Computed values

an O vacancy near the interface of orthorhombic Hf0.5Zr0.5O2(100) on amorphous SiO2, 5.0 Å into the amorphous SiO2 from interface 1, total charge 0, reaction: Si-Si + H2O → Si-OH + H-Si by HISS (remark: one path at one site in one model; may include a change elsewhere in the stack; the products have a lower arrangement; the start differs between HSE06 and r2SCAN; not checked against measurements) -> reaction energy -1.10 eV